LaSb (100) (Fm-3m) grown on ZrIr₃ (100) (Pm-3m) by r²SCAN+rVV10 → work of separation 2.87 J/m², shortest distance across 2.64 Å, contact potential -1.41 eV